Computed values

When Ti₈AgPdZn₂ (I4/mmm) is calculated with HISS, the computed E_gap is 0.00 eV.
When Cu₂CoI₄ (Fmm2) ((001) biaxial strain, ε = +1.5%) is calculated with LDA, the magnetic moment per atom is 0.00 μB per atom.
We ran LDA on Sr₂OTe (P4/nmm) and found that its reciprocal of the direction-averaged inverse hole effective mass is 0.579 m0 and its median photon energy hν for optical transitions is 5.294 eV.
When ordered Ga₀.₆₂₅Al₀.₃₇₅Se₀.₆₂₅S₀.₃₇₅ (P3m1) (ε_[11̄00] = +0.75%, uniaxial) is calculated with LDA, the computed direct gap Eg,dir is 1.205 eV.